First-principles data

compound, system, theory, remark, energy of the final state relative to the neutral dangling bond alone and H2 in the gas [eV]
Ga dangling bond back-bonded to three N atoms near the Al2SiO5/GaN(0001) interface, "0.9 Å into the GaN from interface 1, the Ga face, (0001), of GaN against Al2SiO5, total charge 0, reaction: among the atoms of Ga• + H2, a step that breaks H-H and forms Ga-H", r2SCAN+rVV10, "one path at one site in one model; the end was held apart, and is no minimum; not checked against measurements", 1.34